First-principles data

[DD-PBE0 on HSE06 geometries] monoclinic zirconium dioxide, C-on-O substitution neighboring a Mg-on-Zr substitution, charge +1, spin 1/2, on the O site with 3 Zr at a mean 2.09 Å, about C1 symmetry, nucleus: Zr with 7 O at 2.05 to 2.30 Å, 3.0 Å from the atom with the most spin (remark: this charge is never the stable one; the isotropic part lacks core polarization): ⁹¹Zr anisotropic hyperfine coupling constant b (A∥ = a + 2b) = -3.33 MHz